Computed values

Crystal, Symmetry, Method, Result
Bi2Ba6NF, "Fm-3m, no. 225", r²SCAN+rVV10, states at the Fermi level 0.58 per eV per atom
Au2GdSi2, "I4/mmm, no. 139", r2SCAN, shear modulus 52.5 GPa; Young's modulus 138 GPa; Poisson ratio 0.32; density 10.9 g/cm³; hydrostatic bulk modulus 124 GPa; universal anisotropy index 0.55